At the RPBE//r2SCAN+rVV10 level, the reaction SiH2Cl2(g) → SiH2Cl* + Cl* (dissociative adsorption) at the two atoms of one dimer (bare Si and bare Si) on otherwise H-covered Si0.75Ge0.25(001)-2×1, strained to the lattice of Si (−1.0%) (2.36 nm² cell) (remark: not checked against measurements; one random arrangement of the alloy) shows an E_ads of the unreacted molecule (negative = bound) of 0.13 eV and a reaction energy relative to the separated reactants of -1.62 eV.
At the RPBE//rev-vdW-DF2 level, the reaction W(N(CH3)2)* + O* → W(CH3NCH2)* + OH* on W(110) (remark: this method puts whole depositions too far uphill) shows a reaction energy for separately adsorbed reactants and products of 0.74 eV.